Computed values

crystal  space group  system  functional  remark  highest zone-center phonon frequency [cm-1]
NbO4Sr2  #139  at 5 GPa  MACE-MPA-0 (machine-learned potential)  without LO-TO splitting  616